| compound | method | remark | result |
|---|---|---|---|
| Cmcm BaZnOS(110) on R3m InSe(0001), fit 2 | r²SCAN+rVV10 with HSE06 band edges | - | valence band step from InSe to BaZnOS 0.757 eV; conduction band step from InSe to BaZnOS 3.01 eV |
| hexagonal BeO (10-10)/rhombohedral KDyS2 (10-14) | r²SCAN+rVV10 with HSE06 band edges | 4f levels left out | valence band step from KDyS2 to BeO -2.27 eV; conduction band step from KDyS2 to BeO 4.16 eV |